Computed values

[r²SCAN on HSE06 geometries] diamond cubic Si, complex formed by substitutional Ge and a native Si interstitial, charge +1, spin 1/2, about Cs symmetry, nucleus: Si with 5 Si at 2.35 to 2.47 Å, 2.41 Å from the atom with the most spin, mean of 2 alike (remark: this charge is never the stable one; the isotropic part lacks core polarization): Fermi-contact hyperfine coupling a for silicon-29 = -42.3 MHz, b(²⁹Si) (A∥ = a + 2b) = -2.83 MHz